According to r2SCAN, monoclinic CdTa(BF$_{4}$)F$_{6}$ (space group #14) (anion: F) has a ΔE$_{hydrolysis}$ (to HF) of 0.16 eV per H₂O.
According to optB86b-vdW, tetragonal palladium tin fluoride (PdSn$_{7}$F$_{32}$) (space group #123) (anion: F) has a ΔE$_{hydrolysis}$ (to HF) of -1.06 eV per H₂O.
At the r2SCAN+rVV10 level, monoclinic Zn$_{3}$S$_{2}$F$_{2}$ (space group #15) (anion: F) shows a ΔE$_{hydrolysis}$ (to HF) of 0.14 eV per H₂O.
At the r2SCAN level, Na2SnF6 (space group P-31m) (anion: F) shows a ΔE$_{hydrolysis}$ (to HF) of 0.52 eV per H₂O.